Computed values

We ran PBEsol ΔSCF on r²SCAN+rVV10 geometries on a surface Si atom (bonded to 3 N, and to N of the adsorbate; 0.2 Å above the adsorbate-free surface's top heavy atom) beside intact adsorbed aniline on clean β-Si3N4(10-10) surface (adsorption density 0.76 nm⁻²) (remark: its lab check passed, but had no case like this; at best metastable, as a reacted form is lower; a bond of the surface opens) and found that its Si 2p3/2 binding energy (referenced to the vacuum level of the adsorbate-free surface, calibrated to one measured line) is 108.15 eV and its Si 2p3/2 chemical shift referenced to the substrate's own Si 2p3/2 line is 0.88 eV. When a surface Si atom (bonded to Cl, Si and Ge, and to 2 O of the adsorbate; 1.3 Å below the adsorbate-free surface's top heavy atom) beside reacted H2O2 (split into 2 × OH (on Si)) on dimerized (100) surface of Si0.5Ge0.5 with (2×1) periodicity and one chlorine atom adsorbed on each dimer atom (adsorption density 0.82 nm⁻²) is calculated with r²SCAN ΔSCF on r²SCAN+rVV10 geometries (remark: one random arrangement of the alloy; other products may be lower), the Si 2p3/2 binding energy (referenced to the vacuum level of the adsorbate-free surface, calibrated to one measured line) is 107.03 eV, the Si 2p3/2 chemical shift referenced to the substrate's own Si 2p3/2 line is 1.72 eV, the initial-state contribution to the Si 2p3/2 core-level shift relative to the substrate peak is 1.15 eV and the final-state (screening) contribution to the Si 2p3/2 binding energy shift from the substrate line is 0.57 eV. We ran HSE06 ΔSCF on r²SCAN+rVV10 geometries on a Si atom (bonded to 2 H, and to O of the surface) of intact adsorbed SiH2 on OH/H-terminated Si(100)-(2×1) (one of each per dimer, all OH on the same side of the dimer row) (adsorption density 0.85 nm⁻²) (remark: its lab check passed, but had no case like this; the surface is metastable, as it has a lower form; at best metastable, as a reacted form is lower) and found that its Si 2p3/2 binding energy (referenced to the vacuum level of the adsorbate-free surface, calibrated to one measured line) is 104.43 eV and its Si 2p3/2 chemical shift referenced to the substrate's own Si 2p3/2 line is 0.75 eV. We ran r²SCAN ΔSCF on r²SCAN+rVV10 geometries on a Si atom (bonded to 3 Cl and Si; one of 2 alike) of intact adsorbed Si2Cl6 on bare W(110) slab (adsorption density 0.88 nm⁻²) (remark: its lab check passed, but had no case like this; at best metastable, as a reacted form is lower) and found that its E_B(Si 2p3/2) (E_F = 0, calibrated to one experimental line) is 102.64 eV.